| Compound | Space group | Theory | Formation energy [eV atom⁻¹] |
|---|---|---|---|
| PaMo3O10 | P6mm, hexagonal | r²SCAN+U | -2.47 |